Calculated properties

Within PBE+rVV10L, the (10-10) face of hcp elemental ruthenium (11.7-Å-thick slab) (remark: doubtful: it includes the strain energy of another functional's geometry) is found to have a surface energy σ of 3.41 J/m^2.